r²SCAN run on Sr₄IrGe (space group C2/c) finished: Drude plasma frequency = 1.37 eV, rms band velocity at the Fermi level = 2.90 ×10⁵ m/s, ρ·λ = 85.8 ×10⁻¹⁶ Ω m², ħω_p,min = 0.81 eV, highest plasma frequency ωp in any direction = 1.91 eV, ρ × λ (best axis) = 51.9 ×10⁻¹⁶ Ω m²
r²SCAN run on CaLa₂C (space group P3̄m1) finished: Drude plasma frequency = 2.60 eV, rms band velocity at the Fermi level = 3.47 ×10⁵ m/s, ρ·λ = 26.0 ×10⁻¹⁶ Ω m², ħω_p,min = 2.25 eV, highest plasma frequency ωp in any direction = 2.76 eV, ρ × λ (best axis) = 23.4 ×10⁻¹⁶ Ω m²
r²SCAN run on Sr₂Ca (space group Cm) finished: Drude plasma frequency = 0.93 eV, rms band velocity at the Fermi level = 2.36 ×10⁵ m/s, ρ·λ = 155 ×10⁻¹⁶ Ω m², ħω_p,min = 0.92 eV, highest plasma frequency ωp in any direction = 0.95 eV, ρ × λ (best axis) = 147 ×10⁻¹⁶ Ω m²
r²SCAN run on Sc3AuCN (space group P-3m1) finished: Drude plasma frequency = 2.43 eV, rms band velocity at the Fermi level = 3.41 ×10⁵ m/s, ρ·λ = 35.1 ×10⁻¹⁶ Ω m², ħω_p,min = 0.58 eV, highest plasma frequency ωp in any direction = 2.95 eV, ρ × λ (best axis) = 23.9 ×10⁻¹⁶ Ω m²
r2SCAN+rVV10 run on Ba₃Pt (space group Cmmm) finished: Drude plasma frequency = 2.34 eV, rms band velocity at the Fermi level = 3.79 ×10⁵ m/s, ρ·λ = 35.4 ×10⁻¹⁶ Ω m², ħω_p,min = 1.59 eV, highest plasma frequency ωp in any direction = 2.89 eV, ρ × λ (best axis) = 23.3 ×10⁻¹⁶ Ω m²
r²SCAN run on Sr₄ZnAl (space group P4/mmm) finished: Drude plasma frequency = 3.03 eV, rms band velocity at the Fermi level = 5.12 ×10⁵ m/s, ρ·λ = 29.6 ×10⁻¹⁶ Ω m², ħω_p,min = 2.27 eV, highest plasma frequency ωp in any direction = 3.35 eV, ρ × λ (best axis) = 23.1 ×10⁻¹⁶ Ω m²
r²SCAN run on UNiSi (space group Pnma) finished: Drude plasma frequency = 1.18 eV, rms band velocity at the Fermi level = 1.14 ×10⁵ m/s, ρ·λ = 43.6 ×10⁻¹⁶ Ω m², ħω_p,min = 0.97 eV, highest plasma frequency ωp in any direction = 1.38 eV, ρ × λ (best axis) = 33.9 ×10⁻¹⁶ Ω m²
r²SCAN run on La₄YN₄ (space group C2/m) finished: Drude plasma frequency = 2.73 eV, rms band velocity at the Fermi level = 3.94 ×10⁵ m/s, ρ·λ = 27.7 ×10⁻¹⁶ Ω m², ħω_p,min = 2.31 eV, highest plasma frequency ωp in any direction = 3.37 eV, ρ × λ (best axis) = 19.0 ×10⁻¹⁶ Ω m²
r²SCAN run on Y₃Al₂Ge₂ (space group Immm) finished: Drude plasma frequency = 2.46 eV, rms band velocity at the Fermi level = 3.64 ×10⁵ m/s, ρ·λ = 35.0 ×10⁻¹⁶ Ω m², ħω_p,min = 1.25 eV, highest plasma frequency ωp in any direction = 3.56 eV, ρ × λ (best axis) = 17.9 ×10⁻¹⁶ Ω m²
r2SCAN+rVV10 run on BaY₂O₂ (space group I4/mmm) finished: Drude plasma frequency = 0.93 eV, rms band velocity at the Fermi level = 1.73 ×10⁵ m/s, ρ·λ = 108 ×10⁻¹⁶ Ω m², ħω_p,min = 0.32 eV, highest plasma frequency ωp in any direction = 1.12 eV, ρ × λ (best axis) = 76.2 ×10⁻¹⁶ Ω m²
r²SCAN run on Ca4Ag (space group I-42d) finished: Drude plasma frequency = 2.63 eV, rms band velocity at the Fermi level = 3.56 ×10⁵ m/s, ρ·λ = 27.1 ×10⁻¹⁶ Ω m², ħω_p,min = 2.48 eV, highest plasma frequency ωp in any direction = 2.90 eV, ρ × λ (best axis) = 22.6 ×10⁻¹⁶ Ω m²
r²SCAN run on ZrTiNb (space group I212121) finished: Drude plasma frequency = 2.18 eV, rms band velocity at the Fermi level = 1.49 ×10⁵ m/s, ρ·λ = 16.8 ×10⁻¹⁶ Ω m², ħω_p,min = 1.89 eV, highest plasma frequency ωp in any direction = 2.31 eV, ρ × λ (best axis) = 14.5 ×10⁻¹⁶ Ω m²
r2SCAN+rVV10 run on Y₂P (space group R3̄m) finished: Drude plasma frequency = 2.91 eV, rms band velocity at the Fermi level = 4.06 ×10⁵ m/s, ρ·λ = 24.0 ×10⁻¹⁶ Ω m², ħω_p,min = 1.38 eV, highest plasma frequency ωp in any direction = 3.43 eV, ρ × λ (best axis) = 17.3 ×10⁻¹⁶ Ω m²
r2SCAN+U run on MnRhSbO₆ (space group C2/c) finished: Drude plasma frequency = 1.21 eV, rms band velocity at the Fermi level = 1.38 ×10⁵ m/s, ρ·λ = 51.0 ×10⁻¹⁶ Ω m², ħω_p,min = 1.05 eV, highest plasma frequency ωp in any direction = 1.33 eV, ρ × λ (best axis) = 46.7 ×10⁻¹⁶ Ω m²
r2SCAN+rVV10 run on Ba₈IrAu₂ (space group C2/m) finished: Drude plasma frequency = 1.75 eV, rms band velocity at the Fermi level = 2.76 ×10⁵ m/s, ρ·λ = 47.3 ×10⁻¹⁶ Ω m², ħω_p,min = 1.66 eV, highest plasma frequency ωp in any direction = 1.88 eV, ρ × λ (best axis) = 42.2 ×10⁻¹⁶ Ω m²
r2SCAN+rVV10 run on Sr₆PdN (space group C2/m) finished: Drude plasma frequency = 1.63 eV, rms band velocity at the Fermi level = 2.62 ×10⁵ m/s, ρ·λ = 51.9 ×10⁻¹⁶ Ω m², ħω_p,min = 1.50 eV, highest plasma frequency ωp in any direction = 1.70 eV, ρ × λ (best axis) = 45.9 ×10⁻¹⁶ Ω m²
r²SCAN run on Sc₅Nb₂C₅ (space group C2/m) finished: Drude plasma frequency = 2.49 eV, rms band velocity at the Fermi level = 2.89 ×10⁵ m/s, ρ·λ = 23.5 ×10⁻¹⁶ Ω m², ħω_p,min = 1.88 eV, highest plasma frequency ωp in any direction = 3.17 eV, ρ × λ (best axis) = 15.0 ×10⁻¹⁶ Ω m²
r²SCAN run on Y₄N₂S (space group C2/m) finished: Drude plasma frequency = 1.91 eV, rms band velocity at the Fermi level = 2.61 ×10⁵ m/s, ρ·λ = 37.3 ×10⁻¹⁶ Ω m², ħω_p,min = 1.53 eV, highest plasma frequency ωp in any direction = 2.13 eV, ρ × λ (best axis) = 29.6 ×10⁻¹⁶ Ω m²
r²SCAN run on Y₃GeN (space group Cmcm) finished: Drude plasma frequency = 2.77 eV, rms band velocity at the Fermi level = 3.29 ×10⁵ m/s, ρ·λ = 25.0 ×10⁻¹⁶ Ω m², ħω_p,min = 1.01 eV, highest plasma frequency ωp in any direction = 4.36 eV, ρ × λ (best axis) = 11.3 ×10⁻¹⁶ Ω m²
r²SCAN run on Ca₁₂AgZn₆ (space group Im3̄) finished: Drude plasma frequency = 2.24 eV, spin polarisation of the current = 15 %
r2SCAN+rVV10 run on Ba₂RhZn (space group P6₃/mmc) finished: Drude plasma frequency = 1.89 eV, rms band velocity at the Fermi level = 3.46 ×10⁵ m/s, ρ·λ = 53.0 ×10⁻¹⁶ Ω m², ħω_p,min = 0.93 eV, highest plasma frequency ωp in any direction = 2.22 eV, ρ × λ (best axis) = 39.5 ×10⁻¹⁶ Ω m²
r²SCAN run on Ca₃Al₂ (space group P4₂/mnm) finished: Drude plasma frequency = 1.15 eV, rms band velocity at the Fermi level = 1.68 ×10⁵ m/s, ρ·λ = 70.5 ×10⁻¹⁶ Ω m², ħω_p,min = 1.05 eV, highest plasma frequency ωp in any direction = 1.33 eV, ρ × λ (best axis) = 53.5 ×10⁻¹⁶ Ω m²
r²SCAN run on SrLa₂Y (space group R3̄m) finished: Drude plasma frequency = 2.22 eV, rms band velocity at the Fermi level = 2.64 ×10⁵ m/s, ρ·λ = 29.1 ×10⁻¹⁶ Ω m², ħω_p,min = 2.15 eV, highest plasma frequency ωp in any direction = 2.34 eV, ρ × λ (best axis) = 28.9 ×10⁻¹⁶ Ω m²
r²SCAN run on La₂Ir (space group Cmc2₁) finished: Drude plasma frequency = 2.08 eV, rms band velocity at the Fermi level = 2.85 ×10⁵ m/s, ρ·λ = 36.3 ×10⁻¹⁶ Ω m², ħω_p,min = 1.77 eV, highest plasma frequency ωp in any direction = 2.56 eV, ρ × λ (best axis) = 24.7 ×10⁻¹⁶ Ω m²
r²SCAN run on Ba₆PtS (space group R3̄) finished: Drude plasma frequency = 1.03 eV, rms band velocity at the Fermi level = 2.37 ×10⁵ m/s, ρ·λ = 118 ×10⁻¹⁶ Ω m², ħω_p,min = 1.01 eV, highest plasma frequency ωp in any direction = 1.06 eV, ρ × λ (best axis) = 113 ×10⁻¹⁶ Ω m²
r²SCAN run on HfRuRhSn (space group I4̄m2) finished: Drude plasma frequency = 4.44 eV, rms band velocity at the Fermi level = 7.01 ×10⁵ m/s, ρ·λ = 17.6 ×10⁻¹⁶ Ω m², ħω_p,min = 1.49 eV, highest plasma frequency ωp in any direction = 7.39 eV, ρ × λ (best axis) = 6.33 ×10⁻¹⁶ Ω m²
r²SCAN run on SrCaAl (space group C2/m) finished: Drude plasma frequency = 1.68 eV, rms band velocity at the Fermi level = 2.76 ×10⁵ m/s, ρ·λ = 52.8 ×10⁻¹⁶ Ω m², ħω_p,min = 1.34 eV, highest plasma frequency ωp in any direction = 1.98 eV, ρ × λ (best axis) = 38.9 ×10⁻¹⁶ Ω m²
r²SCAN run on Y₃RhN (space group Cmcm) finished: Drude plasma frequency = 1.47 eV, rms band velocity at the Fermi level = 2.13 ×10⁵ m/s, ρ·λ = 55.0 ×10⁻¹⁶ Ω m², ħω_p,min = 0.55 eV, highest plasma frequency ωp in any direction = 2.29 eV, ρ × λ (best axis) = 25.6 ×10⁻¹⁶ Ω m²
r²SCAN run on Nb₂Mn₃Ir (space group C2) finished: Drude plasma frequency = 1.89 eV, rms band velocity at the Fermi level = 1.49 ×10⁵ m/s, ρ·λ = 22.3 ×10⁻¹⁶ Ω m², ħω_p,min = 1.72 eV, highest plasma frequency ωp in any direction = 2.05 eV, ρ × λ (best axis) = 19.3 ×10⁻¹⁶ Ω m²
r2SCAN+rVV10 run on La3GaN (space group Cmcm) finished: Drude plasma frequency = 1.92 eV, rms band velocity at the Fermi level = 2.45 ×10⁵ m/s, ρ·λ = 35.4 ×10⁻¹⁶ Ω m², ħω_p,min = 1.52 eV, highest plasma frequency ωp in any direction = 2.21 eV, ρ × λ (best axis) = 29.9 ×10⁻¹⁶ Ω m²
r²SCAN run on CrNi3Pd4 (space group C2/m) finished: Drude plasma frequency = 3.03 eV, rms band velocity at the Fermi level = 2.15 ×10⁵ m/s, ρ·λ = 14.3 ×10⁻¹⁶ Ω m², ħω_p,min = 2.57 eV, highest plasma frequency ωp in any direction = 3.42 eV, ρ × λ (best axis) = 13.0 ×10⁻¹⁶ Ω m²
r²SCAN run on Y₄C₂P (space group Cmcm) finished: Drude plasma frequency = 0.77 eV, rms band velocity at the Fermi level = 1.89 ×10⁵ m/s, ρ·λ = 179 ×10⁻¹⁶ Ω m², ħω_p,min = 0.24 eV, highest plasma frequency ωp in any direction = 0.95 eV, ρ × λ (best axis) = 121 ×10⁻¹⁶ Ω m²